Simulation summary

compound, case, functional, remark, result
H-terminated Si(100)-(2×1) (one H per dimer atom), "band of the rock of BH2 bonded to B (mixed with the wag of H bonded to two B; one mode per cell) at the reacting site after the step Si-H* + B2H6 → Si-B2H5* + H2, 1.2 nm² cell", r2SCAN+rVV10, not checked against measurements; the product may have lower forms, "infrared intensity I_⊥ (per cell, field perpendicular to the surface plane) 0.4 km/mol"
rutile GeO2, "Pt(Ge) center, charge +1, spin 1/2, about D2h symmetry, nucleus: Pt with 6 O at 1.91 to 1.95 Å, part of the defect and with the most spin", PBEsol on HSE06 geometries, "transition-metal guests' couplings missed their lab check; the orbital term is left out, and may be large", anisotropic ¹⁹⁵Pt hyperfine coupling constant b (A∥ = a + 2b) -159 MHz